Compound; Symmetry; Case; Method; Remark; Substitution energy [eV]
SnGe2STe2; P3m1, No. 156; Al_{Ge} (next to 3 S and 3 Te), 1 in every 8 substituted; r2SCAN; -; -0.3
strontium tantalum niobium oxide (Sr2TaNb4O9); P4/mmm, No. 123; C_{O} (next to 2 Ta), 1 in every 18 substituted; r2SCAN+D3(BJ); -; 5.4
La2Ni3IrSn4; C222; Pb substituting for Sn (site 2 of 3), 1 in 12; optB88-vdW; doubtful: it includes the strain energy of another functional's geometry; 0.8
Sc-Mo-Al compound Sc2MoAl3; R-3m, No. 166; Nb_{Sc}, 1 in every 16 substituted; rev-vdW-DF2; doubtful: it includes the strain energy of another functional's geometry; 0.7
Cu2SO5; C2/m, No. 12; P_{O} (site 3 of 4), 1 in every 20 substituted; PBEsol; -; 2.3
Sc-Fe-Cu compound Sc5Fe2Cu; Fmmm, No. 69; Ag_{Cu}, 1 in every 4 substituted; PBEsol; -; -0.2
Zr-Cu compound ZrCu5; P6/mmm, No. 191; Hf_{Zr}, 1 in every 6 substituted; optB88-vdW; doubtful: it includes the strain energy of another functional's geometry; 0.1
Zr2TiS6; P-3m1; P substituting for S (site 2 of 3), 1 in 24; MACE-MPA-0+D3(BJ) (machine-learned potential); -; 2.4
Ta5B2Si; Fmmm; Ge substituting for Si, 1 in 4; r2SCAN; -; 0.6
silver chromium titanium sulfide (AgCrTiS4); P2/m, No. 10; Ni_{Cr}, 1 in every 4 substituted; r2SCAN+rVV10; -; 2.0
zirconium titanium nitride (Zr5TiN6); P-3m1, No. 164; Hf_{Ti}, 1 in every 4 substituted; r2SCAN; doubtful; -0.2
L10 CoPt; P4/mmm; Bi substituting for Co, 1 in 16; PBEsol; -; 1.3